Mg on Hf's site near the interface of monoclinic HfO2(001) on amorphous SiO2, 1.2 Å into the monoclinic HfO2 from interface 2, at a site bonded to 7 O | r2SCAN (remark: one site in one model; involves a charge at which the stack's own anions bond to each other; the same calculation in HSE06 missed its lab check) | 0/-1 transition energy with respect to the valence-band top of monoclinic HfO2: 0.72 eV